First-principles data

the reaction Ta((CH3)3CN)(N(CH3)2)* → Ta((CH3)3CN)* + N(CH3)2* on Al-terminated Al3Ta(110) by r2SCAN+rVV10//rev-vdW-DF2 (remark: this method puts whole depositions too far uphill) => reaction energy (each species adsorbed separately) 0.82 eV
NH$_{2}$/NH-terminated amorphous Si$_{3}$N$_{4}$ (4.3 NH$_{2}$/nm², 4.3 NH/nm²), reaction N-H* + Si2Cl6 → N-Si(SiCl3)Cl2* + HCl, 1.16 nm² cell by r2SCAN+rVV10 (remark: not checked against measurements; its edge-sharing tetrahedra may be unusually reactive; one patch of a glass that a learned potential made; the slab has a lower form) => reaction energy (from the separated reactants to the separated products) -0.32 eV
loss of one O atom from adsorbed MoOI$_{4}$ to the Mo(321) surface, leaving MoI$_{4}$* and O* by rev-vdW-DF2 (remark: this method puts whole depositions too far uphill) => reaction energy (each species adsorbed separately) -0.22 eV
Al–acac bond scission (Al(acac)(CH$_{3}$)$_{2}$* → Al(CH$_{3}$)$_{2}$* + acac*) over Al/Ir-terminated IrAl(110), acac: acetylacetonate by RPBE//rev-vdW-DF2 (remark: this method puts whole depositions too far uphill; a bond is so stretched that an adsorbate may be little more than its pieces) => reaction energy (each species adsorbed separately) 0.26 eV
loss of one H atom from adsorbed CH$_{3}$CH$_{2}$CHC to the Ru(0001) surface, leaving CH$_{3}$CHCHC* and H* by rev-vdW-DF2 (remark: not checked against measurements) => reaction energy (each species adsorbed separately) -0.20 eV
dissociation of adsorbed CH$_{3}$NH$_{2}$ into adsorbed CH$_{2}$NH$_{2}$ and an adsorbed H atom on Si-terminated IrSi(011) (axes b < a < c) by r2SCAN+rVV10//rev-vdW-DF2 (remark: not checked against measurements) => reaction energy (each species adsorbed separately) 0.26 eV
Si(110):H (1 H per top Si), etch step (*Si)(*SiH)2Si(OH) + H2O2(g) → (*SiH)2Si(OH)2 + *Si(OH) (H2O2 breaking the Si-Si back bond), 1.25 nm² cell by RPBE//r2SCAN+rVV10 (remark: not checked against measurements) => reaction energy (from the separated reactants to the product) -3.87 eV
native oxide of molybdenum, modeled as amorphous MoO$_{3}$ with 4.1 OH per nm², reaction [C6H5N]H* + MoO2Cl2 → [C6H5N]MoO2Cl* + HCl at a full inhibitor layer of aniline (bound by aniline + OH* → C6H6N* + H2O; 2.7 per nm²), less one molecule per cell,, 1.46 nm² cell by r2SCAN+rVV10 (remark: not checked against measurements; one patch of a glass that a learned potential made) => reaction energy (from the separated reactants to the adsorbed products) 0.16 eV, reaction energy (from the separated reactants to the separated products) 0.52 eV